First-principles data

Calculations on substitutional Hf on the Bi site in BiLa2O2 [I4/mmm] (site fraction 1/5) with r2SCAN yield a mean distance between the dopant and its 20 nearest neighbours of 3.889 Å and a change in average atomic volume of 5.606 %.